Calculated properties

With HSE, we obtain for a Si dangling bond (backed by two Si and one O) near the interface of SiO2 on Si(001) (model 3) (0.8 Å into the Si from interface 2) (remark: one site in one model; one charge is only metastable; this method failed its lab check) a (0/-1) charge transition level above the Si VBM of 1.30 eV, an E<sub>CBM</sub>(Si) − ε(0/-1) of -0.17 eV, a Fermi level above the amorphous SiO<sub>2</sub> VBM at which charge states 0 and -1 have equal formation energy of 5.44 eV and an energy from the 0/-1 transition level up to the amorphous SiO<sub>2</sub> CBM of 2.03 eV.